First-principles data

Formula & System & Theory & Remark & Effective U of the defect [eV] \\
\hline
nitrogen incorporated in place of oxygen in a low-density amorphous InGaZnO4 network (mass density 4.75 g/cm³) & site mean & HSE06 (relaxed in HSE06) & a learned potential made the glass; not checked against measurements, and a related check on crystals missed & 0.47 \\